Simulation summary

| compound | case | method | remark | H/D diffusivity ratio, D_H/D_D, at 100 °C | H/D diffusivity ratio, D_H/D_D, at 200 °C | H/D diffusivity ratio, D_H/D_D, at 300 °C | H/D diffusivity ratio, D_H/D_D, at 400 °C |
|---|---|---|---|---|---|---|---|
| interstitial H in loosely packed, low-density amorphous InGaZnO4 (5.24 g/cm³) | S3 (168-atom structural model) | r2SCAN + transition-state theory | a learned potential made the glass; not checked against measurements | 1.2 | 1.2 | 1.2 | 1.3 |